Calculated properties

Ni2GaSi3 (P-4m2) by PBEsol => ρ(300 K) for 8 nm × 8 nm wire 19.8 μΩ-cm
HgPt4S5 (P2/c) by r2SCAN+rVV10 => lowest optical phonon frequency at Γ 18 cm^-1, highest phonon frequency at Γ with the non-analytical term correction 468 cm^-1
NaBeF3 (C2/c) by r2SCAN, of the electrons alone, at long wavelengths => birefringence Δn 0.006, RI 1.352
magnesium telluride (No. 194) by r2SCAN+rVV10 => mass density 4.01 g/cm³, cohesive energy per atom 3.10 eV atom⁻¹; vs experimental value: MgTe (phase not stated): cohesive energy = 132 kcal/mol (four-coordinate structure); MgTe (wurtzite, P63mc): density = 3.85 g/cm³
PuIr2B2C (I4/mmm) by r²SCAN (remark: the magnetic order is undecided) => magnetization M 0.78 μB per atom
lithium magnesium nitride (No. 166), gap: HSE06, wavelength: 589, thickness: 500 by an independent-particle absorption spectrum (r2SCAN, shifted to HSE06's gap) => calculated optical absorption edge minus bandgap 0.95 eV, polarization anisotropy of the absorption onset 0.02 eV, absorption coefficient at 589 nm 0.36 per μm, theoretical maximum solar cell efficiency for a film 500 nm thick 10.2 %
SrSn3 (No. 99) by r²SCAN => logarithmic average phonon frequency ω_log in r2SCAN 6.7 meV, clean-limit London penetration depth (r2SCAN) 79 nm, intrinsic coherence length ξ0 from r²SCAN 214 nm, superconducting gap variation over the Fermi surface (r2SCAN) 60 %, electron–phonon coupling constant times mean square phonon energy in r2SCAN 55 meV²
Ti2CuBe16 (R3m) by r²SCAN => magnetization M 0.00 μB per atom
Zr5Ru (No. 123) by r2SCAN+rVV10 => V/N 21.0 Å³/atom
Rb2AgRhI6 (No. 12), spin-restricted by r2SCAN+rVV10 => formation enthalpy -0.84 eV atom⁻¹
TaNb2Sn (No. 131) by r²SCAN => V/N 18.6 Å³/atom
Ti2CH (No. 166) by PBE => formation enthalpy -0.69 eV atom⁻¹